DFT results

Calculations on MnIrO4 (I41md) with DFT-HSE06 yield a calculated energy band gap of 1.2 eV.

Calculations on the (112) surface of Zr4NiCu (I422) (no spin) with DFT-r2SCAN yield a workfunction of 3.6 eV.

Calculations on magnesium hafnium nitride (MgHfN$_2$) (I4$_1$/amd, #141) with r2SCAN, from the elastic constants yield a compressional wave speed in the polycrystal of 6.96 km/s, a polycrystalline transverse sound velocity of 4.29 km/s and a Debye temperature θ$_D$ calculated from elastic constants of 627 K.

With DFT-r2SCAN, we obtain for bismuth osmium oxide (Bi$_6$OsO$_{12}$) (P$\bar{1}$, #2) an atomic volume of 15 Å³ per atom.